Computed values

Nb2TiCrN4 (space group Imma, orthorhombic) by PBEsol+DMFT -> max. long-lived d moment (PM state) 2.342 μ_B, largest instantaneous d-shell moment m_inst 2.698 μ_B